Calculated properties

PBEsol on HSE06 geometries predicts that B_Ga-Sc_Ga in GaN (charge +1, spin 1/2, about Cs symmetry, nucleus: Ga with 4 N at 1.92 to 1.96 Å, 1.96 Å from the atom with the most spin) (remark: the isotropic part lacks core polarization) has a Fermi contact term for ⁶⁹Ga of -76.2 MHz and a ⁶⁹Ga anisotropic hyperfine parameter b (A∥ = a + 2b) of 3.06 MHz. r2SCAN on HSE06 geometries predicts that F_O-Li_Ga in beta-Ga2O3 in C2/m, No. 12 (charge 0, spin 1/2, on the Ga site with 4 O at a mean 1.84 Å and the O site with 3 Ga at a mean 1.91 Å, about C1 symmetry, nucleus: Ga with 4 O at 1.83 to 1.86 Å, 3.33 Å from the atom with the most spin) (remark: the isotropic part lacks core polarization; in a test radical the isotropic part was over 25% off the all-electron value) has a Fermi contact term for ⁶⁹Ga of -20.5 MHz and a ⁶⁹Ga anisotropic hyperfine parameter b (A∥ = a + 2b) of 0.62 MHz.